| compound | symmetry | case | method | result |
|---|---|---|---|---|
| NbSe$_2$ | No. 187 | Pb$_\text{Nb}$ (site 3 of 3), 1 in 12 | rVV10 | lattice constant a 3.564 Å; lattice constant c 25.49 Å; mean distance from the doped site to its 6 nearest neighbours 2.997 Å; change in volume per atom 3.021 % |
| Sn$_2$Sc$_6$O | No. 164 | (0001) face, 5.1 Å film | HSE06 | work function 3.80 eV |
| L10 RhV | - | (1 1 0) face, 9.5 Å film | r2SCAN+rVV10 | surface energy 3.09 J/m² |
| MgCdZn4S6 | R3 | - | HSE06 | calculated widest gap near the Fermi level 3.213 eV; calculated gap between filled and empty levels 3.213 eV |